Ti2NbCu in Fm-3m, same cell size and shape as Ti2NbPd by r²SCAN -> electron-phonon mass enhancement parameter λ 0.579, electron mean free path (EMFP) at 300 K 2.641 nm
W3TiC4 in Cmm2 by r²SCAN -> electron-phonon mass enhancement parameter λ 0.690, electron mean free path (EMFP) at 300 K 2.696 nm
MgScB4 in Pmma, 2/2 superlattice by r²SCAN -> electron-phonon mass enhancement parameter λ 0.245, electron mean free path (EMFP) at 300 K 19.75 nm
BaInGe in C2/m by r²SCAN (remark: doubtful) -> electron-phonon mass enhancement parameter λ 0.137, electron mean free path (EMFP) at 300 K 17.25 nm